{"formula": "pristine rhodium (111) substrate", "case": "surface Rh atom (bonded to 9 Rh, and to N of the adsorbate; 0.1 Å above the adsorbate-free surface's top heavy atom; one of 3 alike) beside the adsorbed product of the step N2H4 → NHNH2* + H* (N2H4 dissociates at a bond to H), θ = 1.01 nm⁻²", "xc": "r2SCAN ΔSCF on r2SCAN+rVV10 geometries", "remark": "the product may have lower forms", "core-level Rh 3d5/2 binding energy (from the Fermi level, calibrated to one measured line) [eV]": 307.15, "core-level Rh 3d5/2 binding-energy shift (relative to the substrate's own line) [eV]": -0.07, "initial-state part of the Rh 3d5/2 shift (relative to the substrate's own line) [eV]": -0.21, "final-state (screening) part of the Rh 3d5/2 shift (relative to the substrate's own line) [eV]": 0.14}